Simulation summary

* Ag2Zn2Pt (Cm): PET-OMAD-S (machine-learned potential) V/N 15 Å³/atom
* Cd3WN4 (I-42m): OFR2 V/N 15 Å³/atom
* Cu2MoO4 (C2/c): PET-OMat-S+D3(BJ) (machine-learned potential) V/N 14 Å³/atom
* CdH2 (Pbcn): DFT (PBEsol) V/N 11 Å³/atom